Task: estimate the DFT (r2SCAN) result for KAgC2 (space group P42/mmc).
Answer: mean electron mass 0.37 electron masses